Computed values

compound & space group & functional & principal EFG component V$_{zz}$ at the Y site [×10²¹ V/m²] & η of the EFG at Y \\
\hline
YMg$_4$Ag$_5$ & P4/mmm & r2SCAN & -4.01 & 0.00 \\